orthorhombic CaSnN₂ [Pna2₁] by r2SCAN shifted to the HSE06 gap => na(589 nm) 2.44, RI at 589 nm (along b) 2.39, refractive index nc at 589 nm 2.42